DFT results

According to r2SCAN+SOC, holes in Rb2Hg2PdCl8 (C2/m, No. 12) (remark: The holes are so heavy that they may hop rather than move in bands, which the calculation assumes) has a highest power factor over relaxation time (300 K) of 2.5 ×10¹⁰ W/(m K² s), a highest power factor over relaxation time (600 K) of 1.5 ×10¹⁰ W/(m K² s) and a highest power factor over relaxation time (900 K) of 1.2 ×10¹⁰ W/(m K² s).

According to r2SCAN+SOC, electrons in ordered SrSe0.5S0.5 (R-3m, No. 166) has a highest power factor over relaxation time (300 K) of 10 ×10¹⁰ W/(m K² s), a highest power factor over relaxation time (600 K) of 29 ×10¹⁰ W/(m K² s) and a highest power factor over relaxation time (900 K) of 52 ×10¹⁰ W/(m K² s).

According to HSE06+SOC, electrons in CaPdSeO6 (P312) has a highest power factor over relaxation time (300 K) of 15 ×10¹⁰ W/(m K² s), a highest power factor over relaxation time (600 K) of 27 ×10¹⁰ W/(m K² s) and a highest power factor over relaxation time (900 K) of 30 ×10¹⁰ W/(m K² s).

According to r2SCAN+SOC, electrons in MgS (R3m, No. 160) has a highest power factor over relaxation time (with a coefficient of at least 100 microvolt per K, 900 K) of 11 ×10¹⁰ W/(m K² s).

At the HSE06+SOC level, electrons in RbNbB2O6 (Pmn2_1, No. 31) shows a highest power factor over relaxation time (300 K) of 8.6 ×10¹⁰ W/(m K² s), a highest power factor over relaxation time (600 K) of 22 ×10¹⁰ W/(m K² s) and a highest power factor over relaxation time (900 K) of 35 ×10¹⁰ W/(m K² s).

At the r2SCAN+SOC level, holes in MgGaAlTeSe3 (P1, No. 1) shows a highest power factor over relaxation time (300 K) of 17 ×10¹⁰ W/(m K² s), a highest power factor over relaxation time (600 K) of 32 ×10¹⁰ W/(m K² s) and a highest power factor over relaxation time (900 K) of 36 ×10¹⁰ W/(m K² s).

According to HSE06+SOC, electrons in TlC3H2S (P-1) has a highest power factor over relaxation time (300 K) of 11 ×10¹⁰ W/(m K² s), a highest power factor over relaxation time (600 K) of 26 ×10¹⁰ W/(m K² s) and a highest power factor over relaxation time (900 K) of 38 ×10¹⁰ W/(m K² s).

According to r2SCAN+SOC, electrons in anti-K2NiF4-type Sr4Sb2O has a highest power factor over relaxation time (with a coefficient of at least 100 microvolt per K, 600 K) of 7.0 ×10¹⁰ W/(m K² s) and a highest power factor over relaxation time (with a coefficient of at least 100 microvolt per K, 900 K) of 14 ×10¹⁰ W/(m K² s).